First-principles data

DFT-r2SCAN predicts that rock-salt LaAs in Fm-3m has a magnetic moment of 0.00 Bohr magnetons per atom.
MPB, on r2SCAN with the gap of HSE06 predicts that Li3MoN3 in Cmc21 has a lower wavelength bound of a waveguide's anomalous-dispersion regime of 756 nm.